r2SCAN+U gives monoclinic Mn4O7F (space group C2, no. 5) a volume of 9.6 Å³/atom.